{"formula": "Zr2NbRh", "sg": "P4/mmm", "xc": "hybrid DFT (HSE06)", "remark": "doubtful: it includes the strain energy of another functional's geometry", "formation energy from the elements [eV/atom]": -0.46}